formula  case  theory  remark  result
(110) boundary between ferroelectric domains with polarizations 180° apart in tetragonal PbTiO₃  with a and b clamped to SrTiO3  r2SCAN+rVV10  -  Pb mean bond length (domain interior) 2.656 angstrom; Ti mean bond length (domain interior) 2.008 angstrom; d_mean(Pb) at the domain wall 2.830 angstrom; d_mean(Ti) at the domain wall 2.004 angstrom; average Pb bond length at the saddle point of domain-wall motion 2.831 angstrom; average Ti bond length at the saddle point of domain-wall motion 2.002 angstrom
AlEt3 adsorbed on α-cristobalite SiO2(101) with 4.9 single silanols per nm²  adsorbed without dissociation, 0.61/nm²  r2SCAN+rVV10  -  net charge of the adsorbed species by Bader partitioning 0.05 e; adsorption-induced vacuum level shift 0.22 eV
adlayer of atomic Ni on Ni-terminated δ-Ni2Si(100) (axes b < a < c)  1.05 nm² surface supercell  optB88-vdW//rev-vdW-DF2  not checked against measurements; lies above a mixture of thinner and denser layers in rev-vdW-DF2; the program warned about an electronic state  adsorbate formation energy averaged over the layer, 15.3 nm⁻², taking Ni(s) as the zero of energy for Ni 0.27 eV
tetragonal (P4mm) BaTiO₃(001) sandwiched between short-circuited V(001) electrodes  17 cation planes thick, ending in BaO, bcc V strained to fit the film, abrupt single-domain model, polarity named as it started, planes counted from the interface that the polarization points away from  r2SCAN+rVV10  not checked against measurements; the electrode is strained by up to 5.9%; the film lost most of its polarization as it relaxed  out-of-plane polar off-centering of cations relative to anions in cation plane 7 0.09 angstrom; out-of-plane polar off-centering of cations relative to anions in cation plane 8 0.07 angstrom; out-of-plane polar off-centering of cations relative to anions in cation plane 9 0.03 angstrom; out-of-plane polar off-centering of cations relative to anions in cation plane 10 -0.01 angstrom; out-of-plane polar off-centering of cations relative to anions in cation plane 11 -0.05 angstrom; out-of-plane polar off-centering of cations relative to anions in cation plane 12 -0.10 angstrom